Simulation summary

Calculations on a defect pair of a Na dopant on a Ca site and a Na dopant on a Ca site (Na_Ca–Na_Ca) in fluorite calcium difluoride (energetically preferred configuration in each charge state) with r2SCAN (remark: the spin is unsure; the supercell may bias an open shell's anisotropy; not checked against measurements) yield a lowest (most negative or least positive) strain derivative of the formation energy among defect orientations, (001) biaxial tension, q = 0 of -108 meV/%, an upper bound over defect orientations of the formation energy change per unit tensile biaxial strain in the (001) plane, defect charge 0 of 16 meV/%, a rate of change of the formation energy with uniaxial-stress tensile strain along [110], q = 0, lowest value over orientations of -42 meV/% and a highest slope of formation energy vs. tensile strain among defect orientations, uniaxial stress along [110], charge 0 of 8 meV/%.